Simulation summary

Compound, Symmetry, Functional, Remark, Result
half-Heusler HfPtGe, F-43m, r2SCAN, -, computed band gap 1.31 eV
tetragonal Ge2Sn, "I41/amd, No. 141", r2SCAN, -, volume 26.8 Å³ per atom
VMoCSi, P3m1, PBEsol, -, formation energy -0.25 eV per atom
trigonal C3Nb2Ta, "P-3m1, No. 164", r2SCAN, without LO-TO splitting, highest zone-center phonon frequency 656 cm⁻¹